Simulation summary

exchange reaction WH2(O)Cl2(g) + BH3(g) → WH3(O)Cl(g) + BH2Cl(g) by collision-limit rate theory on PW6B95-D3(BJ)//ωB97X-D3(BJ) (remark: not checked against measurements; no saddle was found, and the real rate may be far lower) => upper limit to log₁₀ k at 100 °C (high-pressure limit, k in cm³ molecule⁻¹ s⁻¹) -9.5, upper limit to log₁₀ k at 200 °C (high-pressure limit, k in cm³ molecule⁻¹ s⁻¹) -9.4, upper limit to log₁₀ k at 300 °C (high-pressure limit, k in cm³ molecule⁻¹ s⁻¹) -9.3, upper limit to log₁₀ k at 400 °C (high-pressure limit, k in cm³ molecule⁻¹ s⁻¹) -9.3
elementary step SiH2Cl2* → SiH2Cl* + Cl* on CoSi(100) (Co/Si termination, Si precoverage 13.7 nm⁻²), 1.17 nm² cell by rev-vdW-DF2 (remark: not checked against measurements) => reaction energy with each species adsorbed separately -1.03 eV
amorphous In-Zn-O with In:Zn = 1:2, O atom (bonded to 3 In; to 2 In and 2 Zn without the defect; 1.76 Å from the defect) at an O vacancy with two H 4.3 Å away (charge 0; as two H on metals; the missing O was bonded to 4 In; the metals nearest to the vacant site are In at 2.2 Å, In at 2.7 Å, In at 2.7 Å, In at 2.9 Å and Zn at 3.0 Å) by r²SCAN (remark: not checked against measurements; a learned potential made the glass; includes a lasting rearrangement of the glass; with the core hole its sign may differ) => O 1s BE shift (initial state only) vs. mean O BE of the defect-free film -0.29 eV, initial-state ΔBE(O 1s) vs. the same atom without the defect -0.63 eV
initially clean rutile GeO2(110) with 5.6 O atoms per nm² each replaced by 2 Cl atoms, reaction O(surface) + Cl2(g) → 2 Cl(surface) + 1/2 O2(g), 1.07 nm² cell by RPBE//r2SCAN+rVV10 (remark: not checked against measurements; a rebuilt layer, which a real surface needn't reach; sensitive to the slab's thickness) => mean reaction energy between zero coverage and this coverage -0.43 eV
MgO (space group Fm-3m), interstitial Na, charge +1 by PBEsol (partly with r2SCAN force constants) + T-matrix (remark: not checked against measurements; the defect's scattering is probably a little low; a charged defect's resonance can depend on the cell's size) => lowest-lying phonon scattering resonance frequency, phase-shift derived, sharp or broad 1.8 THz
polar o-Hf0.5Zr0.5O2 with 6.25% of the cations replaced by Na and 4.69% of the O sites left vacant as compensation, stress-free, one quasi-random Hf15Zr15Na2O61 cell, single domain, axis 1 the long one and 3 along the polarization as counted from fluorite by r²SCAN (remark: not checked against measurements) => elastic modulus C11 286 GPa, elastic modulus C22 361 GPa, elastic modulus C33 378 GPa, elastic modulus C23 127 GPa, elastic modulus C13 101 GPa, elastic modulus C12 134 GPa
amorphous Ga-Zn-O with Ga:Zn = 1:2, O atom (neighbours Ga at 1.84 Å (which has 3 O), Ga at 1.94 Å (5 O), Zn at 2.12 Å (4 O); 2.99 Å from the defect) at an O vacancy (charge +1; the missing O was bonded to 3 Ga and 1 Zn; nearest metals Ga at 1.7 Å, Ga at 1.9 Å, Ga at 2.3 Å, Zn at 2.4 Å and Ga at 3.1 Å) by HSE06 on r2SCAN geometries (remark: a learned potential made the glass; this form is never the stable one in HSE06) => s-orbital spin population in the atom's PAW sphere 0.003 electrons, spin-up minus spin-down p occupancy of the atom's PAW sphere 0.052 electrons
fluorite CeO2, hafnium atom occupying a cerium lattice site (Hf_Ce) by HSE => ZPL (e⁻ capture at q = +3) 2.69 eV, lattice relaxation energy for electron capture by the +3 charge state 1.06 eV, ⟨ħω⟩ (e⁻ capture, initial q = +3) 91 meV, lower bound on the Huang–Rhys factor S for electron capture in charge state +3 11.7, classical electron capture barrier ΔEb (initial charge +3) 0.62 eV, peak emission energy Eem for electron capture at charge +3 (if radiative) 1.62 eV
Al3Zr4 (space group P6/mmm), vacancy–carbon defect pair (Va_Al–C_i), in a hole beside the vacant site by RPBE (remark: not checked against measurements) => formation energy relative to that of off-center C on Al's site -0.22 eV, E_f − E_f,min for C sites, Zr-rich limit bounded by zero native defect formation energy 0.54 eV, E_f − E_f,min for C sites, Al-rich limit bounded by zero native defect formation energy 2.12 eV, E_f − E_f,min for C sites at mid-range chemical potentials 1.33 eV
reaction [Ce(H2O)8]³⁺ + H2PO2⁻ ⇌ [Ce(H2PO2)(H2O)7]²⁺ + H2O in aqueous solution, ligand, in any protonation state: hypophosphite by ωB97M-V/SMD//B3LYP-D4 with 12 explicit outer waters (remark: this method missed its lab check; the method's mean absolute error on like measurements is 2.5 log units) => common logarithm of the equilibrium binding constant at 25 °C 3.3, standard Gibbs free energy change for the reaction at 25 °C -18.7 kJ/mol
GaN (space group P63mc), cleavage along a (10-10) plane decorated with H interstitials, wurtzite structure, 3.02 H per nm² or 1 per 2 primitive cells of the plane, neutral cell, cut between atomic planes 1.84 Å apart, with Ga and N outermost on both sides by HSE06 on r2SCAN geometries (remark: not checked against measurements) => relaxed ΔW_sep per H atom (bulk-to-surface E_seg, negative if embrittling) -3.65 eV, relative shift of the relaxed separation work from the pure-crystal value -49.2 %, relaxed cleavage energy (sum over both faces) 1.821 J m⁻²
monoclinic Ga2O3, sulfur–magnesium defect pair (S_O–Mg_Ga), charge 0, spin 1/2, on the O site with 3 Ga at a mean 1.91 Å and the Ga site with 6 O at a mean 2.00 Å, about C1 symmetry, nucleus: Ga with 5 O at 1.93 to 2.08 Å and 1 S at 2.33 Å, 2.33 Å from the atom with the most spin by DD-PBE0 on HSE06 geometries (remark: this charge is never the stable one; the isotropic part lacks core polarization) => Fermi contact term for ⁶⁹Ga -41.4 MHz, dipolar hyperfine coupling T(⁶⁹Ga) (A∥ = A_iso + 2T) -0.80 MHz
theta-Al2O3 (space group C2/m), diffusion of interstitial platinum, path: the lowest for long-range travel along one line, charge +2 by r²SCAN (remark: not checked against measurements) => diffusion energy barrier 1.11 eV
C (space group Fd-3m), N on C's site, net spin 1 μB at charge 0 and 0 μB at charge -1 by HISS (remark: from an extrapolated curve; such barriers missed their lab check, and real ones can be far lower) => Eb,n (classical, CC diagram, q = 0 before capture) 0.20 eV
wurtzite AlN (space group P63mc), boron–boron defect pair (B_Al–B_Al), charge +1, C1 symmetry, local vibrational mode: the 2nd highest of 2 by r²SCAN => vibrational frequency in the harmonic approximation 958 1/cm, harmonic frequency with both ¹¹B atoms of the defect replaced by ¹⁰B 987 1/cm
silicon dangling bond back-bonded to three nitrogen atoms near the interface of Si3N4 with the (1-100) surface of GaN, 4.5 Å into the amorphous Si3N4 from interface 1, total charge 0, reaction: Si• + H2 → Si-H + H by r²SCAN (remark: one path at one site in one model; the released atom ends up bonded, not free; only H's modes are counted; not checked against measurements) => ΔZPE of the forward barrier for H -0.164 eV, zero-point energy correction to the forward activation energy, with deuterium -0.116 eV, ΔZPE‡_rev (H) -0.198 eV, zero-point correction to the reverse barrier with deuterium -0.140 eV, ZPE(final state) − ZPE(initial state), H isotope 0.034 eV, ΔZPE of reaction for D 0.024 eV